## reaction Mo(CH2CHCHCH2)3(g) + 3/2 (CH3)3CNH2(g) → Mo(s) + 3/2 CH3C(CH2)CH3(g) + 3 CH3CHCH2(g) + 3/2 CH3CN(g)
ωB97M-V with measured sublimation enthalpies results
remark: this method missed its lab check
enthalpy of reaction at 298 K: -0.81 eV